DFT results

DFT-r2SCAN gives H$_3$NNaO$_3$P in P6$_3$ (T = 300 K) a percentage share of four-phonon interactions in the scattering of heat-conducting phonons of 8 and a coherences' conductivity κ$_C$ as a percentage of total lattice thermal conductivity of 10.
r2SCAN+U predicts that BaCo(SO4)2 in P-1 (at 300 K) has a percentage share of four-phonon interactions in the scattering of heat-conducting phonons of 9 and a coherences' conductivity κ$_C$ as a percentage of total lattice thermal conductivity of 20.
DFT-r2SCAN predicts that RbLu(SO4)2 in P2/c (at 600 K) has a percentage share of four-phonon interactions in the scattering of heat-conducting phonons of 16 and a coherences' conductivity κ$_C$ as a percentage of total lattice thermal conductivity of 32.
DFT-r2SCAN gives α-cristobalite O$_2$Si (T = 300 K) a percentage share of four-phonon interactions in the scattering of heat-conducting phonons of 9 and a coherences' conductivity κ$_C$ as a percentage of total lattice thermal conductivity of 8.
DFT-r2SCAN gives KBO2 in R-3c (at 300 K) a percentage share of four-phonon interactions in the scattering of heat-conducting phonons of 12 and a coherences' conductivity κ$_C$ as a percentage of total lattice thermal conductivity of 26.
DFT-r2SCAN predicts that Au$_2$BaO$_{16}$S$_4$ in C2/m (T = 300 K) has a percentage share of four-phonon interactions in the scattering of heat-conducting phonons of 10 and a coherences' conductivity κ$_C$ as a percentage of total lattice thermal conductivity of 9.